DFT results

MnCo2Ga3 (space group No. 123), (103) facet by r²SCAN -> workfunction 4.65 eV
In3Te2 (space group No. 166), (01-15) facet by RPBE -> workfunction 4.31 eV
CeIrZn2 (space group Cmcm), (130) surface by r²SCAN -> workfunction 3.48 eV
Y2MgO (space group R-3m), (10-14) surface by r²SCAN -> workfunction 3.07 eV
Ba4Nb4O11 (space group No. 123), (001) facet by r²SCAN -> workfunction 1.72 eV
MnNbSe5 (space group No. 11), (201) facet by r²SCAN+rVV10 -> workfunction 4.88 eV
TaW4 (space group No. 166), (01-15) facet by r²SCAN -> workfunction 4.79 eV
MgZr2Ga2 (space group No. 127), (211) facet by r²SCAN -> workfunction 4.05 eV
Zr2SiAsSe2 (space group No. 115), (001) facet by r²SCAN -> workfunction 4.62 eV
Ca7Sn3O2 (space group No. 65), (010) facet by r²SCAN -> workfunction 3.51 eV
BaIrAs2 (space group Cmcm), (111) surface by r²SCAN+rVV10 -> workfunction 3.75 eV
Ta2Be3 (space group Cmcm), (130) surface by r²SCAN -> workfunction 4.45 eV
La2Pt4B (space group No. 11), (100) facet by r²SCAN -> workfunction 3.65 eV
Ti3SnC2 (space group No. 194), (10-10) facet by LDA -> workfunction 4.18 eV
CsCl-type VFe, (111) facet by r²SCAN -> workfunction 3.91 eV
Co5Al6 (space group No. 71), (100) facet, nonmagnetic calculation by PBEsol -> workfunction 4.82 eV
La3Ni4Ga7 (space group No. 12), (10-1) facet, nonmagnetic calculation by r²SCAN+rVV10 -> workfunction 4.10 eV
β-Ti2Se, (011) facet by r²SCAN -> workfunction 3.25 eV
Hf3C2 (space group No. 70), (001) facet by r²SCAN -> workfunction 3.27 eV
HfPdCu (space group No. 107), (110) facet by r²SCAN -> workfunction 4.40 eV
MgNi2Sb (space group Fm-3m), (110) surface, no spin by r²SCAN -> workfunction 4.11 eV
Sm2Co15Ga2 (space group R-3m), (01-12) surface by r²SCAN -> workfunction 3.80 eV
Lu3HgN (space group No. 221), (110) facet by r²SCAN -> workfunction 2.59 eV
Mg4NiPb (space group No. 125), (001) facet, nonmagnetic calculation by r²SCAN -> workfunction 4.20 eV